Calculated properties

We ran r2SCAN on lead-doped germanium (Fd-3m) with a substitutional dopant concentration of 6.8×10²⁰ cm⁻³ (1.56 at.%) (neutral dopants in a periodic supercell, lattice constants fixed at the undoped r2SCAN values, -43m site symmetry) (remark: not checked against measurements) and found that its mean Pb nearest-neighbour bond length is 2.631 Å, its off-centre displacement of lead is 0.00 Å and its mean nearest-neighbour distance at the substitution site in the pristine host is 2.458 Å.